formula & case & method & remark & result \\
\hline
W(110) with its terrace covered by 0.9 Cl per nm² & etch step *WCl + *Cl → WCl2(g) (the W is an adatom, and takes Cl from the terrace), 1.13 nm² supercell & RPBE//r2SCAN+rVV10 & not checked against measurements; the open-shell product is less sure & reaction energy (to the separated products) 5.62 eV; desorption energy of the gaseous product 5.57 eV \\
step Al(Me-amd)Cl2_ads → Al(Me-amd)Cl_ads + Cl_ads over Al/Rh-terminated RhAl(110) & Me-amd: N,N'-dimethylacetamidinate & r2SCAN+rVV10//rev-vdW-DF2 & this method puts whole depositions too far uphill & reaction energy (each species adsorbed separately) -0.11 eV \\
a-Si3N4 surface model with 4.3 NH2 sites and 4.3 NH sites per nm² & etch step (*N)3Si(OH) + H2O(g) → (*N)2Si(OH)2 + *NH (H2O breaking the Si-N back bond, with a neighbouring group of the surface as the proton's relay), Si site with initial bond lengths Si-O 1.65 Å and Si-N 1.74, 1.75, 1.77 Å, breaking the 1.75 Å bond, 1.16 nm² cell & HSE06-D3(BJ)//r2SCAN+rVV10 & not checked against measurements; its edge-sharing tetrahedra may be unusually reactive; one patch of a glass that a learned potential made; one site of one small amorphous model; the surface is metastable, as it has a lower form & reaction energy (from the separated reactants to the product) -0.59 eV \\
dissociation of adsorbed SiFI3 into SiI3* and F* on Si-terminated Mo3Si(110) & - & optB88-vdW//rev-vdW-DF2 & not checked against measurements & reaction energy (each species adsorbed separately) -0.05 eV \\